Calculations on t-phase Hf0.5Zr0.5O2 (space group P42/nmc) (film constrained in plane to the (111) net of the polar phase, biaxially strained by -3%, own lowest-energy orientation, alloy modeled by one Hf16Zr16O64 SQS) with r²SCAN+rVV10 (remark: the tetragonal cell is distorted, and is tetragonal only on average) yield a theoretical density of 7.968 g/cm³ and an ω_eff of the polar phonons of 306 cm-1.
With r²SCAN+rVV10, we obtain for tetragonal (P42/nmc) HfO2 with Zr on 50% of the cation sites, with the dopants filling adjacent cation planes in turn, normal to the polar phase's c axis (stress-free, Hf16Zr16O64 cell) a theoretical density of 8.330 g/cm³ and an ω_eff of the polar phonons of 178 cm-1.
With r²SCAN+rVV10, we obtain for Be-doped tetragonal (P42/nmc) HfO2 with Be on 3.12% of cation sites and compensating vacancies on 1.56% of O sites (film constrained in plane to the (111) net of the polar phase, biaxially strained by +2%, own lowest-energy orientation, alloy modeled by one Hf31BeO63 SQS) (remark: the tetragonal cell is distorted, and is tetragonal only on average) a theoretical density of 10.184 g/cm³ and an ω_eff of the polar phonons of 257 cm-1.
With r²SCAN+rVV10, we obtain for ZrO2 (polar orthorhombic, Pca2_1) co-doped with Y on 6.25% and Gd on 6.25% of cation sites, with charge-compensating vacancies on 3.12% of the O sublattice (σ = 0, single SQS configuration, Zr28Y2Gd2O62) (remark: a more distorted form of the stress-free polar phase is lower) a theoretical density of 6.017 g/cm³ and an ω_eff of the polar phonons of 283 cm-1.
Calculations on am-Hf41Si11N48 (non-spin-polarized DFT) with r²SCAN (remark: not checked against measurements; a learned potential made the glass) yield a mass density, ρ of 9.89 g/cm³ and a density of states at the Fermi level of 0.15 states/(eV atom).
Calculations on La-doped t-ZrO2 (P42/nmc) with 6.25% cation substitution, 1.56% charge-compensating and 3.12% uncompensated O vacancies per O site (σ = 0, single SQS configuration, Zr30La2O61) with r²SCAN+rVV10 yield a theoretical density of 6.073 g/cm³ and an ω_eff of the polar phonons of 213 cm-1.
Calculations on the solid phase of Ni2(C5H5)2(CO)2 (crystalline molecular solid, P-1, 4 formula units per primitive unit cell, crystallographic disorder removed in the model) with rev-vdW-DF2 yield a density ρ of 1.904 g/cm³.
With r²SCAN+rVV10, we obtain for Er-doped tetragonal (P42/nmc) ZrO2 with Er on 6.25% of cation sites and compensating vacancies on 1.56% of O sites (film constrained in plane to the (111) net of the polar phase, biaxially strained by +2%, own lowest-energy orientation, alloy modeled by one Zr30Er2O63 SQS) (remark: the tetragonal cell is distorted, and is tetragonal only on average) a theoretical density of 6.145 g/cm³ and an ω_eff of the polar phonons of 237 cm-1.
Calculations on am-WSi2 (non-spin-polarized DFT) with RPBE on rescaled r²SCAN cells (remark: not checked against measurements; a learned potential made the glass) yield a mass density, ρ of 8.75 g/cm³.
Calculations on Si randomly substituted for Cr in trichromium silicide (Cr3Si) (Pm-3n) (8% of Cr sites, equivalent to 6.2 per 100 total lattice sites) with GGA-PBEsol yield a calculated density of 6.61 g/cm³ and a volume change relative to the perfect crystal with the same number of lattice sites (uncertainty at least 0.5 percentage points) of 0.9 %.
With GGA-PBEsol, we obtain for randomly distributed Si vacancies in dipalladium silicide (Pd2Si) (P-62m) (17% of Si sites, equivalent to 5.8 per 100 total lattice sites) (remark: many defects may have changed form on relaxing; a cell changed shape, which a film might not allow) a calculated density of 9.70 g/cm³ and a volume change relative to the perfect crystal with the same number of lattice sites (uncertainty at least 0.5 percentage points) of -2.9 %.
With rev-vdW-DF2, we obtain for solid Co(C13H15)2 (C13H15 has SMILES CC(C)(C)[c-]1ccc2ccccc21) (molecular crystal, SG P21/c, 2 f.u./primitive cell) a density ρ of 1.339 g/cm³ and a unique-axis cell parameter of 10.550 angstrom.
With GGA-PBEsol, we obtain for amorphous Rh65Al35 (melt-quenched) (remark: a learned potential made the glass) a mass density ρ of 9.14 g/cm³.
Calculations on zinc-doped Hf0.5Zr0.5O2 in the polar Pca2_1 phase, Zn on 3.12% of cation sites with compensating V_O on 1.56% of O sites ((001) film, -2% biaxial strain, one Zr16Hf15ZnO63 SQS) with r²SCAN+rVV10 yield a theoretical density of 8.288 g/cm³ and an ω_eff of the polar phonons of 316 cm-1.
With GGA-PBEsol, we obtain for Al randomly substituted for Ti in titanium (Ti) (P6_3/mmc) (6.2 for every 100 atomic sites of the perfect crystal) a calculated density of 4.66 g/cm³ and a volume change relative to the perfect crystal with the same number of lattice sites (uncertainty at least 0.5 percentage points) of -0.7 %.
Calculations on Gd- and Ta-codoped o-ZrO2 (Pca2₁), Gd at 12.5% and Ta at 12.5% of the cation sublattice (σ = 0, single SQS configuration, Zr24Gd4Ta4O64) with r²SCAN+rVV10 yield a theoretical density of 6.894 g/cm³ and an ω_eff of the polar phonons of 288 cm-1.